Simulation summary

r²SCAN run on diffusion of the pair of substitutional Sn and a vacancy on Si sites along the (110) twin boundary in MnP-type NiSi (remark: not checked against measurements) finished: E_segr vs the same defect in bulk NiSi (<0 = bound) = -1.08 eV